Simulation summary

SrAl, (11-20) film, about 9 Å thick, with Ga for the outermost Al; optB88-vdW; work function 3.24 eV
AuInCr4S8 in F-43m, neutral Cr vacancy, 28-atom cell, from the pure elements; DFT (LDA) (remark: doubtful: it includes the strain energy of another functional's geometry); defect formation enthalpy ΔH$_f$ 2.62 eV
Ta$_3$Mn in No. 123, (1 1 0) surface plane, 4.4 Å slab; DFT-PBEsol; electronic DOS in a window of about ±0.2 eV centered on the Fermi energy 1.468 states/eV per atom
IrInO$_4$ in No. 14, substitutional chlorine impurity at the oxygen site (ClO) (next to 2 In and 1 Ir), sublattice concentration 1/16; DFT-PBEsol; ΔE$_{sub}$ 1.93 eV
MnO2, (001) film, about 10 Å thick, with Se for the outermost O; BEEF-vdW; net magnetic moment μ 1.00 Bohr magnetons per atom
PdPt$_2$Pb$_7$ in No. 42; PET-OMAD-S (machine-learned potential); volume per atom 24.8 A^3/atom
perovskite ZnGeO$_3$ in No. 62, substitutional silicon impurity at the germanium site (SiGe), sublattice concentration 1/8; DFT-PBEsol; ΔE$_{sub}$ -2.74 eV
Ba2ZnSi3 in Fmmm, neutral Ba vacancy (next to 8 Si and 4 Zn), 24-atom cell; DFT (r2SCAN); electronic DOS in a window of about ±0.4 eV centered on the Fermi energy 0.299 states/eV per atom
Mg$_2$LaZn$_3$ in No. 191; DFT (r2SCAN); electronic DOS in a window of about ±0.4 eV centered on the Fermi energy 0.408 states/eV per atom
CrPd5P in P4/mmm; PBEsol+SOC; electronic DOS in a window of about ±0.4 eV centered on the Fermi energy 0.699 states/eV per atom; maximum local spin moment 3.123 μB; maximum absolute site-resolved orbital moment m$_{orb}$ 0.019 μB
c-In$_2$O$_3$, substitutional gold impurity at the indium site (AuIn) (site 1 of 2), sublattice concentration 1/16; PBEsol0; calculated energy gap between occupied and unoccupied states 2.192 eV; net spin magnetization integrated over the cell 2 μB; maximum local spin moment 0.965 μB
chalcopyrite MgSiAs2 in I-42d, Fe substituting for Si, 1 in 8; DFT (LDA) (remark: doubtful: it includes the strain energy of another functional's geometry); ΔE$_{sub}$ 2.09 eV
YNiSn in No. 189, (10-10) surface plane, 6.2 Å slab; DFT-PBEsol; calculated band gap 0.00 eV
Cs$_2$ZnCdAs$_2$ in No. 115; DFT-PBEsol; elastic-constant Debye temperature T$_D$ 161.4 K
LaVOSe$_2$ in No. 12, substitutional cobalt impurity at the vanadium site (Co$_\text{V}$) (12-fold site), sublattice concentration 1/6; SOGGA (remark: doubtful: it includes the strain energy of another functional's geometry); ΔE$_{sub}$ 2.26 eV
VFe$_5$S$_8$ in No. 6; DFT-PBEsol; electronic DOS in a window of about ±0.4 eV centered on the Fermi energy 0.729 states/eV per atom